transition-state theory on HSE06-D3(BJ)//r2SCAN+rVV10 gives the reaction O-[C4H12NSi]* + TiCl4 → O-TiCl3* + [C4H12NSi]Cl at a full inhibitor layer of bis(dimethylamino)dimethylsilane (bound by SiMe2(NMe2)2 + H* → SiC4H12N* + C2H7N; 2.1 per nm²) on amorphous SiO₂ with 4.1 OH/nm² (1.45 nm² surface unit cell, gas-phase pressure of 10 Pa) (remark: not checked against measurements; one patch of a glass that a learned potential made; the slab has a lower form; with estimated vibrations) a log₁₀ of the net reaction rate per surface site (s⁻¹) at 150 °C, side reactions ignored of -13.2, a log₁₀ of the net reaction rate per surface site (s⁻¹) at 250 °C, side reactions ignored of -10.8 and a log₁₀ of the net reaction rate per surface site (s⁻¹) at 350 °C, side reactions ignored of -9.1.